First-principles data

LDA on r²SCAN+rVV10 geometries run on 180° domain wall on the (010) plane of Pca2_1 HfO2, tetragonal distortion pattern preserved, polar layers offset by half a unit cell, strain perpendicular to the polar axis of +3% along a and 0% along b (remark: not checked against measurements) finished: wall energy = 390 mJ/m², barrier for the whole wall to move one step, with oxygen staying in its cation tetrahedron = 25.0 mJ/m²